[PET-OMAD-S (machine-learned potential)] Cs2CuBiBr6 (P4/mmm): energy of formation = -1.14 eV per atom
[revPBE] TiC (P63/mmc) (remark: doubtful: it includes the strain energy of another functional's geometry): energy of formation = -0.65 eV per atom [experiment: TiC (cubic face-centered, Fm-3m): formation enthalpy = -43.9 kcal/mol]